Calculated properties

HSE06 run on Co3Pt4Cu (space group P4/mmm) finished: formation energy = -0.4 eV per atom